Calculated properties

crystal, symmetry, case, theory, average DOS within approximately ±0.4 eV of the Fermi level [states/eV per atom], G_H [GPa], Young's modulus (Voigt–Reuss–Hill average) [GPa], Voigt-Reuss-Hill Poisson ratio ν_VRH, polycrystalline P-wave velocity [km/s], transverse sound velocity v_t of the polycrystalline aggregate [km/s]
PtSnZr2, C2/m, 2:2 superlattice, PBEsol, 0.715, 42.35, 114.3, 0.350, 4.297, 2.065